- Mg at the Σ17 (530)[001] symmetric tilt boundary in bcc Mo, A = 0.87 nm² per solute: DFT (PBEsol) (remark: only its sign in r2SCAN was checked against measurements) Rice-Wang strengthening energy per solute atom (positive = strengthening, negative = embrittling), solute in its most stable site on either fracture surface -1.96 eV